Calculated properties

Within HISS, a neutral sulfur antisite on the bromine site (SBr) in a sheet of ZrSHBr (48-atom simulation cell) (remark: doubtful: the k-mesh, or the interpolation on it, may be too coarse) is found to have a work function of 7.7 eV.

A (10-10) film of La6GaSb2 (about 15 Å thick (on the ordered crystal's own axes), with Lu for the outermost La) was studied in r2SCAN, where its work function equals 3.0 eV.

Within MVS, a (001)-oriented film of YPt₄Ge (film thickness ~14 Å, plane indexed on the ordered lattice, Lu replacing the outermost Y atoms) is found to have a work function of 4.0 eV.

Within r²SCAN+SOC, the (110) WMoPt₄ surface (P4/mmm) (film thickness 5.8 Å) is found to have a work function of 5.1 eV.